First-principles data

bare CoSi2(111), ending in a Si-Co-Si trilayer, C atom (bonded to 3 H and N; one of 8 alike) of intact adsorbed Ti(NMe2)4, coverage 0.91 per nm² by PBEsol ΔSCF on r²SCAN+rVV10 geometries (remark: its lab check passed, but had no case like this) → C 1s binding energy (referenced to the Fermi level, calibrated to one measured line) 285.38 eV
monoclinic InGaZnO₄ (IGZO) [P2/m], interstitial F atom adjacent to an interstitial F atom, Ga/Zn order: rows, defect charge: -1, electron spin S: 1/2, approx. point group: Cs by DD-PBE0 on HSE06 geometries (remark: this charge is never the stable one) → net spin magnetization summed over all F sites 0.00 electrons, net spin magnetization summed over all Ga sites -0.01 electrons, net spin magnetization summed over all In sites 0.00 electrons, net spin magnetization summed over all O sites 1.00 electrons, net spin magnetization summed over all Zn sites 0.01 electrons
alpha-quartz SiO2 [P3221], C on Si's site next to Mg on Si's site, charge -1, C1 symmetry, atom: the defect's C, with 3 O as neighbours by r2SCAN → Einstein frequency along the stiffest axis (all other atoms fixed) 1446 cm-1, Einstein wavenumber along the intermediate principal axis (all other atoms fixed) 1151 cm-1, Einstein wavenumber along the softest principal axis (all other atoms fixed) 705 cm-1
bare TiN(100) slab, full inhibitor layer of methanesulfonic acid (bound by MeSO3H → CH3SO3* + ½ H2), 1.78 nm² periodic slab, molecular surface concentration 5.6 nm⁻² by r²SCAN+rVV10 (remark: this method missed its lab check on layers' densities and losses) → mean reaction energy per molecule -2.96 eV, ΔE_r of re-attaching the weakest-held molecule -2.88 eV
MoCl₅ over Ir(111) partly covered by a (2×2) O adlayer of one-quarter monolayer in fcc threefold hollows, intact molecule, surface coverage 0.98 nm^-2 by r²SCAN+rVV10 (remark: at best metastable, as a reacted form is lower in r2SCAN+rVV10; a bond of the surface opens) → distortion energy of the surface on adsorption 2.00 eV, adsorbate deformation energy 2.10 eV, adsorbate-surface interaction energy E_int at the adsorbed geometry -7.42 eV, nonlocal correlation contribution to the adsorption energy (dispersion) -0.72 eV, ΔZPE_ads 0.03 eV, highest-frequency harmonic mode of the adsorbate 403 cm-1
the reaction (CH3)3CNH2(g) → 5/4 C(s) + 1/2 N2(g) + 11/4 CH4(g) by optB88-vdW//rev-vdW-DF2 (remark: not checked against measurements) → electronic energy change of the reaction, ΔE -0.62 eV, reaction Gibbs energy at 200 °C with all gaseous species at partial pressures of 1 bar -2.29 eV, reaction Gibbs energy at 300 °C with all gaseous species at partial pressures of 1 bar -2.58 eV, reaction Gibbs energy at 400 °C with all gaseous species at partial pressures of 1 bar -2.87 eV
aqueous-phase reaction between HCl and Ti(OH)₃(OHf(OH)₃) producing HfCl(OH)₃ and Ti(OH)₄, 1 molar in pure water, molecules treated as undissociated, explicit solvent omitted by ωB97M-V/SMD//B3LYP-D4 (remark: checked against only a few measurements) → ΔG at 25 °C -28.1 kJ/mol, reaction energy (electronic, no ZPE or thermal corrections) -14.4 kJ/mol
the gas-phase reaction GeH3(NHtBu) → GeH3 + NHtBu by ωB97M(2)//PBE0-D3(BJ) (remark: not checked against measurements) → bond-breaking enthalpy at 298 K 330.9 kJ/mol
hcp Ru(10-11) with a flat, clean surface, cut with its top layer 0.34 Å above the next, 105 Å² surface cell by r2SCAN → percentage change in the first interlayer spacing on relaxation -18.6 %
interstitial H in amorphous In-Ga-Zn oxide (In:Ga:Zn = 5:1:6) by r2SCAN (remark: a learned potential made the glass; not checked against measurements; some of its traps are shallow in r2SCAN, and may ionise in a larger cell) → SD over sites of E(OH beside 2 trapped e⁻) − E(hydride) at q = -1 0.44 eV
bare (0001) surface of α-Al₂O₃, F atom (bonded to C; F-C 1.33 Å; one of 3 alike) of intact adsorbed hexafluorobutadiene, surface coverage 0.73 nm⁻² by r²SCAN ΔSCF on r²SCAN+rVV10 geometries (remark: its lab check passed, but had no case like this) → F 1s BE (vs. E_vac of the adsorbate-free surface, one-point calibration to experiment) 692.30 eV
Mg-doped wurtzite ZnO (25% of cations replaced), dopants in full columns along [0001], zero stress, Zn₃₆Mg₁₂O₄₈ supercell, homogeneous polarization switching via the layered hexagonal phase by LDA → P_s along c (ΔP/2) 85.8 μC/cm2
cubic yttrium oxide [Ia3̄], interstitial H atom, in the lowest-lying minimum on its diffusion path by r2SCAN (remark: not checked against measurements) → P_min (q = +1, E_F at VBM), lowest principal value of the elastic dipole tensor P_ij (P > 0 for expansion) 0.2 eV, second-largest principal value of the elastic dipole tensor P_ij at q = +1 with the Fermi level at the valence band edge (positive sign for expansion) 2.3 eV, maximum eigenvalue of the elastic dipole tensor P_ij for q = +1 and E_F = E_VBM (positive = expansive) 4.7 eV
gas-phase reaction between WO₂Cl₂ and BH₃ yielding the addition product WH(O)(BH₂O)Cl₂ by transition-state theory with Eckart tunneling on CCSD(T)//ωB97X-D3(BJ) (remark: not checked against measurements; in ωB97M-V at 300 °C it's limited by collisions, so only an upper bound; overstated, as the saddle lies below the reactants; may be far slower at low pressure; its basis overbinds saddles with such heavy atoms, so the barrier is probably too low) → common logarithm of the high-pressure limiting rate coefficient in cm³ molecule⁻¹ s⁻¹ at 100 °C -9.2, common logarithm of the high-pressure limiting rate coefficient in cm³ molecule⁻¹ s⁻¹ at 200 °C -9.2, common logarithm of the high-pressure limiting rate coefficient in cm³ molecule⁻¹ s⁻¹ at 300 °C -9.1, common logarithm of the high-pressure limiting rate coefficient in cm³ molecule⁻¹ s⁻¹ at 400 °C -9.2
silicon-I, interstitial Sc atom, charge +2, spin 1/2, about C3v symmetry, nucleus: Si with 4 Si at 2.35 to 2.36 Å, 4.55 Å from the atom with the most spin, mean of 3 alike by PBEsol on HSE06 geometries (remark: rough, as it's sensitive to the k-mesh; the isotropic part lacks core polarization) → ²⁹Si isotropic hyperfine coupling constant -11.8 MHz, b(²⁹Si) (A∥ = a + 2b) -0.18 MHz
substitutional nitrogen impurity (N_O) in amorphous In-Ga-Zn-O of composition In:Ga:Zn = 1:2:1, for E_F at the conduction band minimum and ½N₂ and ½O₂ reservoirs, at the oxygen site formerly bound to gallium at 1.85 and 1.86 Å and indium at 2.22 Å by HISS (remark: a learned potential made the glass; not checked against measurements, and a related check on crystals missed; one site in one model; includes a lasting rearrangement of the glass) → formation energy at charge +1 6.44 eV, formation energy at charge -1 3.50 eV
CH₂CO on the Si-terminated IrSi(011) surface (axes b < a < c) by r²SCAN+rVV10//rev-vdW-DF2 (remark: the same calculation in rev-vdW-DF2 missed its lab check) → surface binding energy of the adsorbate, E_b (negative if bound) -2.45 eV, formation energy (gas-phase references: CH₄, H₂O, H₂) 1.83 eV
bare C54-phase TiSi₂(001), HfCl4 adsorbed on a full inhibitor layer of acetic acid (bound by AcOH → C2H3O2* + H*; 3.2 per nm²), less one molecule per cell,, 1.57 nm² supercell by transition-state theory on r²SCAN+rVV10 (remark: not checked against measurements; the slab has a lower form; with estimated vibrations) → Arrhenius desorption activation energy of the intact molecule at 250 °C 2.32 eV, log10 of the attempt frequency for molecular desorption in s⁻¹ at 250 °C 17.6, log10(k_des/s⁻¹) for molecular desorption at 150 °C -10.0, log10(k_des/s⁻¹) for molecular desorption at 250 °C -4.7, log10(k_des/s⁻¹) for molecular desorption at 350 °C -1.2
H₂O/Mo₅Si₃(110) (Si-terminated) by rev-vdW-DF2 (remark: this method missed its lab check) → surface binding energy of the adsorbate, E_b (negative if bound) -0.46 eV
Ir substituting for Al at the Σ3 (112)[11̄0] symmetric tilt grain boundary in IrAl with the CsCl structure, one antisite atom per 0.88 nm² by RPBE (remark: not checked against measurements) → E_seg at the most stable segregation site, relative to a substitutional site in bulk IrAl (negative if bound) -1.44 eV
amorphous In-Ga-Zn oxide (In:Ga:Zn = 3:1:1), O atom (bonded to 2 In, 1 Ga and 1 Zn; to 1 In, 1 Ga and 1 Zn without the defect; 3.17 Å from the defect) at interstitial H (charge -1; as a hydroxyl; nearest metals In at 2.7 Å, In at 2.8 Å, In at 2.9 Å, Ga at 2.9 Å and Zn at 3.1 Å) by HSE06 on r²SCAN geometries (remark: such values missed their lab check; a learned potential made the glass; it may ionize in a larger cell; metals trap two of the electrons, and in HSE06 such forms are almost never as stable as charge +1; includes a lasting rearrangement of the glass; the sign means little, as η is near 1) → nuclear quadrupole coupling constant C_Q of ¹⁷O -3.87 MHz
hexagonal InN (indium nitride) [P6₃mc], (0001) I1 intrinsic stacking fault, 2% biaxial compressive strain in the plane by LDA on r²SCAN geometries → electron potential-energy step across the fault, towards the cation face -0.058 eV
the gas-phase reaction Al(CH3CH(CH3)O)(CH3)2 + Si(CH3)(OSiH3)3 → Al(CH3)3 + Si(OSiH3)3(OCH(CH3)2), second reactant: a molecular model of a methyl; surface modeled: a low-k organosilicate by transition-state theory with Eckart tunneling on PBE0-D3(BJ)//ωB97X-D3(BJ) (remark: not checked against measurements; another of the model's groups binds in the highest saddle, which may lie too low) → common logarithm of the high-pressure limiting rate coefficient in cm³ molecule⁻¹ s⁻¹ at 100 °C -25.5, common logarithm of the high-pressure limiting rate coefficient in cm³ molecule⁻¹ s⁻¹ at 200 °C -24.0, common logarithm of the high-pressure limiting rate coefficient in cm³ molecule⁻¹ s⁻¹ at 300 °C -22.9, common logarithm of the high-pressure limiting rate coefficient in cm³ molecule⁻¹ s⁻¹ at 400 °C -22.1
Ga on In's site near the interface of amorphous Al2O3 on bixbyite In2O3(001), 3.7 Å into the bixbyite In2O3 from interface 1 by HISS (remark: one site in one model; shallow levels aren't counted) → stable charge state across the band gap of bixbyite In₂O₃ 0.00 e
alpha-quartz germanium dioxide, interstitial As atom by r²SCAN with HSE06 band edges (remark: a lower state may be missing) → lowest stable defect charge state -1 e
wurtzite aluminum nitride, interstitial C atom by r2SCAN → d_min(C–N), q = +4 1.35 Å, d_min(C–N), q = -2 1.54 Å
SiCl2CH3 adsorbed on Si-terminated tetragonal WSi2(112) by optB88-vdW//rev-vdW-DF2 (remark: the same calculation in rev-vdW-DF2 missed its lab check; some starts fell apart, so it may be short-lived) → formation energy w.r.t. CH₄(g) + SiH₄(g) + HCl(g) + H₂(g) -2.74 eV
Cu(111) with 4.6 Cl per nm² on its terrace, etch step *CuCl + *Cl → CuCl2(g) (the Cu is an adatom, and takes Cl from the terrace), 0.88 nm² cell by RPBE//r²SCAN+rVV10 (remark: not checked against measurements) → reaction barrier 0.13 eV, barrier for the reverse step, starting from the adsorbed products 0.62 eV
the gas-phase reaction BH2(NEt2) → BH(NEt2) + H by CCSD(T)//PBE0-D3(BJ) (remark: not checked against measurements) → bond-breaking enthalpy at 298 K 443.6 kJ/mol
one Mg atom filling a single Ni vacancy 4.0 Å beneath the Ni/Si-terminated (111) facet of NiSi, lattice parameters b < a < c by r²SCAN+rVV10 on rescaled rev-vdW-DF2 geometries (remark: the same calculation in rev-vdW-DF2 missed its lab check on pure metals) → Mg-on-Ni substitutional formation energy E_form with chemical potentials from the elemental solids (Ni ferromagnetic) 2.69 eV
2H-molybdenum disulfide [P6₃/mmc], Mo-site vacancy, total magnetic moment 0 μB for q = 0 and 1 μB for q = -1 by HISS (remark: the spin is unsure; may be a broken-symmetry spin state; such values missed their lab check) → emission FWHM at 0 K for electron capture in charge state 0 0.08 eV
interstitial O in a stack of amorphous SiO2 between Mo(110) electrodes with 1.8 more O per nm², 3.3 Å inside the electrode from interface 1, 8.9×10¹³ per cm² by LAK (remark: one site in one model; includes a wider rearrangement of the stack; only its sign was checked against measurements) → ΔΦ_B,n (> 0 when the effective work function increases) -0.06 eV